monoclinic La<sub>2</sub>AgAuIn<sub>2</sub>Ga<sub>4</sub> [C2], (001) in-plane biaxial strain of +1.6%, no out-of-plane cell relaxation | DFT (PBEsol) | lowest optical-branch frequency at the BZ center (negative for an imaginary mode) 42.72 cm⁻¹